Task: estimate the TASK on r²SCAN geometries result for In$_{2}$O$_{3}$ (Ia-3) doped with selenium to 9.5×10²⁰ cm⁻³ (2.08% of the oxygen sites) (periodically repeated neutral dopants, lattice constants fixed at the undoped r2SCAN values, no SOC) (remark: not checked against measurements).
Answer: calculated mean energy of the third-lowest impurity band in the gap (above the valence band edge) 0.78 eV, calculated bottom of the third-lowest impurity band in the gap (above the valence band edge) 0.76 eV, calculated top of the third-lowest impurity band in the gap (above the valence band edge) 0.800 eV, filling of the third-lowest impurity band in the gap 100 %, share on Se of the third-lowest impurity band in the gap 30 % and share on Se's neighbors of the third-lowest impurity band in the gap 7 %